When the β-LAH(001) surface (thickness t = 5.2 Å) is calculated with PBEsol, the computed band gap is 3.99 eV.
When Pb on the Sn site in Na$_{10}$SrSn$_{12}$ (I$\bar{4}$3m, no. 217) (sublattice concentration 1/24) is calculated with PET-MAD-S 1.6 (machine-learned potential), the energy of substitution is 0.06 eV.
We ran PET-OMat-S (machine-learned potential) on Zn on the Pd site in PtPdCu$_{6}$ (P4/mmm, no. 123) (sublattice concentration 1/4) and found that its energy of substitution is 0.08 eV.
We ran r²SCAN on Co$_{3}$PdNi$_{2}$ (P$\bar{6}$m2, no. 187) and found that its lattice constant a is 2.545 angstrom, its unit cell dimension c is 12.29 angstrom, its ρ is 9.649 g/cc, its avg. NN distance r$_{NN}$ is 2.471 angstrom and its separation of the closest pair of atoms is 2.454 angstrom.
We ran r²SCAN on the lanthanum fluoride selenide(11$\bar{2}$0) surface (P6$_{3}$/mmc, no. 194) (thickness t = 6.3 Å) and found that its electron affinity χ is 2.55 eV.
When Te on the Si site (site 1 of 3) in 6H-silicon carbide (sublattice concentration 1/24) is calculated with PET-OMat-S (machine-learned potential), the energy of substitution is 5.77 eV.
When TaMo$_{7}$W (Imm2, no. 44) is calculated with EAM (force field), the volume is 15.9 A^3/atom.
We ran r²SCAN+rVV10 on Mn2CoS2O4 (Cm) and found that its net magnetic moment μ is 0.72 μB per atom.
When Ca$_{3}$SeC$_{3}$ (P$\bar{6}$m2, no. 187) is calculated with PBEsol, the reciprocal of the direction-averaged inverse hole effective mass is 0.590 m_0, the isotropic shear modulus μ (Hill approximation) is 30.98 GPa, the VRH Young's modulus is 79.93 GPa, the elastic stiffness coefficient c$_{11}$ is 113.7 GPa and the elastic stiffness coefficient c$_{12}$ is 64.16 GPa.
When the Ti$_{4}$Nb$_{3}$Pt$_{2}$(0001) surface (P$\bar{3}$m1, no. 164) (thickness t = 8.4 Å) is calculated with AM05 (remark: doubtful: it includes the strain energy of another functional's geometry), the specific surface energy is 3.88 J/m².
When the SrAg$_{2}$GeS$_{4}$(001) surface (I222, no. 23) (thickness t = 3.8 Å) is calculated with mBEEF, the computed band gap is 2.21 eV. When bulk SrAg2GeS4 (tetragonal) is measured, the band gap is 1.73 eV.
When Zr$_{2}$ZnAl (Amm2, no. 38) is calculated with MACE-MPA-0 (machine-learned potential), the minimum optical phonon frequency ω$_{min}$ at the Γ point (imaginary modes negative) is 107.5 cm^-1.
When Be4Zn3CdS2Te6 (Fmm2) is calculated with HSE06, the computed band gap is 2.26 eV.
We ran HISS on La$_{4}$GaSb (C2/c, no. 15) and found that its N(E) within ~0.4 eV of E$_{F}$ is 0.782 states/eV per atom.
When the Ba$_{2}$CaTaO$_{6}$(010) surface (C2/m, no. 12) (thickness t = 5.9 Å) is calculated with HSE06 (remark: doubtful: it includes the strain energy of another functional's geometry), the specific surface energy is 0.98 J/m².
When Co on the Ni site (site 3 of 3) in La$_{2}$Ni$_{3}$P$_{4}$ (P$\bar{4}$m2, no. 115) (sublattice concentration 1/12) is calculated with mBEEF, the N(E) within ~0.4 eV of E$_{F}$ is 0.431 states/eV per atom.
We ran PBEsol on NiCuTe (F$\bar{4}$3m, no. 216) and found that its elastic stiffness coefficient c$_{44}$ is 28.31 GPa, its ν$_{VRH}$ is 0.411, its longitudinal sound velocity v$_{l}$ (polycrystalline) is 4.180 km/s, its polycrystalline transverse sound velocity is 1.626 km/s and its elastic Debye temperature θ$_{D}$ is 217.2 K.
We ran LDA on Zn on the Sn site in 4H-tin(IV) sulfide (sublattice concentration 1/8) and found that its net spin magnetisation per cell is 0.001 μ_B and its max. atomic spin moment m$_{s}$ is 0.000 μ_B.
When MoGaO3 (C2/c) is calculated with HISS (remark: not the ground state), the computed band gap is 2.92 eV.
When the Mg$_{2}$Pb$_{3}$S$_{4}$Se(11$\bar{2}$0) surface (R$\bar{3}$m, no. 166) (thickness t = 6.0 Å) is calculated with PBEsol, the electron affinity χ is 4.41 eV.
We ran r²SCAN+D3(BJ) on Sn4GeS4Se6 (P1) and found that its lattice constant a is 3.717 angstrom, its unit-cell edge length b is 8.865 angstrom and its unit cell dimension c is 11.60 angstrom.
We ran r²SCAN on Cl substituting for S in Li2CuAsS4 (I-42m) (1 in 20) and found that its net spin magnetisation per cell is 1 μ_B and its max. atomic spin moment m$_{s}$ is 0.116 μ_B.
We ran MACE-MPA-0+D3(BJ) (machine-learned potential) on K$_{2}$HgTe$_{2}$ (C2/m, no. 12) and found that its volume is 42.0 A^3/atom.
When Ta3Nb4 (I4/mmm) is calculated with HSE06, the N(E) within ~0.2 eV of E$_{F}$ is 1.200 states/eV per atom.